First-principles data

| Compound | Symmetry | Theory | Total magnetic moment per atom [Bohr magnetons per atom] |
|---|---|---|---|
| CuTaS3 | Pnma | HSE | 0.00 |
| K5Te3 | I4/m | r2SCAN+rVV10 | 0.00 |